{"compound": "clean ruthenium (0001) surface", "system": "reaction Hthd → C11H19O2* + H* (by C-H scission; Hthd = 2,2,6,6-tetramethyl-3,5-heptanedione (enol)), A = 1.57 nm² per cell", "method": "rev-vdW-DF2//r2SCAN+rVV10", "remark": "not checked against measurements", "reaction energy (from the separated reactants to the adsorbed products, with the surface annealed) [eV]": -2.04}